{"compound": "bulk ferroelectric Hf0.5Zr0.5O2 (Pca2_1)", "system": "ordered alloy, at -1% biaxial strain in its (111) plane", "method": "PBEsol on r2SCAN+rVV10 geometries", "remark": "not checked against measurements", "optical permittivity normal to (111)": 5.3}